{"formula": "wurtzite AlAs", "sg": "No. 186", "case": "pressure: 3 GPa", "xc": "r²SCAN", "lowest q = 0 optical phonon frequency ν_opt (minus sign if imaginary) [cm⁻¹]": 72.68, "average lattice thermal conductivity at room temperature [W/m·K]": 89.45, "phonon thermal conductivity perpendicular to the c-axis at room temperature [W/m·K]": 90.00, "lattice thermal conductivity in the c direction at room temperature [W/m·K]": 88.34, "average lattice thermal conductivity of the isotopically pure crystal at room temperature [W/m·K]": 89.45, "lab value": "AlAs (F-43m) at ambient pressure: thermal conductivity = 0.91 W/(cm K); AlAs (sphalerite, F-43m) at ambient pressure: thermal conductivity = 84 W/(m K) (300 K); AlAs (zincblende, F-43m) at ambient pressure: thermal conductivity = 0.8 W/(cm K)"}
{"formula": "SnGe5Si2", "sg": "Cmm2", "xc": "HSE06", "theoretical minimum direct energy gap [eV]": 0.568}
{"formula": "NbSi4VW2", "sg": "No. 25", "xc": "HSE06", "remark": "doubtful: it includes the strain energy of another functional's geometry", "E_form [eV atom⁻¹]": -0.18}
{"formula": "AgAsNa2S4", "sg": "No. 82", "xc": "BEEF-vdW", "theoretical band gap E_g [eV]": 1.27}
{"formula": "O4SnV", "sg": "No. 109", "xc": "r²SCAN", "theoretical band gap E_g [eV]": 0.55}
{"formula": "AlLaO8Ta2", "sg": "No. 44", "xc": "vdW-DF-cx", "remark": "doubtful: it includes the strain energy of another functional's geometry", "E_form [eV atom⁻¹]": -3.07}
{"formula": "BCl2KO3Zn2", "sg": "No. 155", "xc": "r²SCAN", "lowest q = 0 optical phonon frequency ν_opt (minus sign if imaginary) [cm⁻¹]": 42.81}
{"formula": "CdF6Zr", "sg": "No. 225", "case": "pressure: 16 GPa", "xc": "r²SCAN", "lowest q = 0 optical phonon frequency ν_opt (minus sign if imaginary) [cm⁻¹]": -151.5, "mean electronic dielectric constant ε_∞": 2.096, "static refractive index n(0) averaged over directions": 1.448, "birefringence (n_e − n_o)": 0.000}
{"formula": "Fr2I5NbSe", "sg": "No. 107", "xc": "r²SCAN", "average electron effective mass [mₑ]": 1.08}
{"formula": "Cu3Ru", "sg": "No. 139", "xc": "PET-MAD-S 1.6 (machine-learned potential)", "average volume per atom [Å^3/atom]": 12.1}
{"formula": "CoNiZr2", "sg": "No. 11", "case": "biaxially strained by +1% in the (001) plane", "xc": "r2SCAN+rVV10", "electronic density of states near the Fermi level (within about 0.2 eV) [states/eV per atom]": 0.802, "strain energy E_s [meV atom⁻¹]": 1.514, "mean in-plane stress σ_∥ (positive = tensile) [GPa]": 1.410}
{"formula": "LaNRh2Si2", "sg": "No. 139", "case": "biaxially strained by +3% in the (100) plane", "xc": "r²SCAN", "remark": "without LO-TO splitting", "maximum zone-center phonon frequency (no LO-TO splitting) [cm⁻¹]": 849}